{"formula": "clean Ru(0001) surface versus an a-SiO₂ surface with 4.1 OH groups per nm²", "case": "initial uptake of tricarbonyl(trimethylenemethane)ruthenium after the inhibitor 2,2,6,6-tetramethyl-3,5-heptanedione (enol) (100 Pa; a layer with a one-molecule gap in each cell wherever it stays), precursor supplied at 10 Pa", "xc": "transition-state theory on r2SCAN+rVV10 (no better than guessing on published processes)", "remark": "this method missed its lab check on sticking probabilities; first steps on ideal surfaces, not a film's selectivity; one patch of a glass that a learned potential made; the limits are for a further step that takes 1 s or no time; the reference surface relaxed to a lower form; the slab has a lower form; this approach missed its lab check on selectivity; uptake on Ru(0001) is rough; uptake on SiO2 may be too low", "minimum log10 ratio of the uptake rate on Ru(0001) to that on SiO₂ at 250 °C": 8.4, "minimum log10 ratio of the uptake rate on Ru(0001) to that on SiO₂ at 350 °C": 7.9, "upper bound on log10 of the uptake-rate ratio, Ru(0001) to SiO₂, at 250 °C": 10.4, "upper bound on log10 of the uptake-rate ratio, Ru(0001) to SiO₂, at 350 °C": 11.7}